Computed values

PBE predicts that Ag$_3$NbSe$_4$ (No. 215) has a volume of 30.6 Å³ per atom.

PBEsol predicts that rhombohedral BiAlO$_3$ (No. 161) (biaxially strained by -2% in the (0001) plane) has a lattice constant a of 5.253 Å, a lattice constant c of 13.36 Å, a density of 8.863 g/cm³, a mean distance to the nearest neighbour of 1.960 Å, a shortest distance from O to its first shell of neighbours of 1.861 Å and a longest distance from O to its first shell of neighbours of 1.933 Å. In the lab, unstrained BiAlO3 (perovskite, R3c) shows a density of 8.201 g/cm³ (from unit-cell volume). In the lab, unstrained BiAlO3 (trigonal, R3c) shows a = 5.375, c = 13.393 Å.